Computed values

compound, symmetry, functional, bulk modulus B_0 [GPa]
Zr3Co5Si, P-3m1, DFT (r2SCAN), 174